{"formula": "4H-SiC", "sg": "P63mc", "case": "S on C's site next to interstitial F, 4H polytype, charge 0, spin 1/2, on the hexagonal site of C, about Cs symmetry", "xc": "HSE06", "remark": "probably depends on the cell's size", "net spin on all the C atoms [electrons]": 0.26, "net spin on all the F atoms [electrons]": 0.00, "net spin on all the S atoms [electrons]": 0.02, "net spin on all the Si atoms [electrons]": 0.71}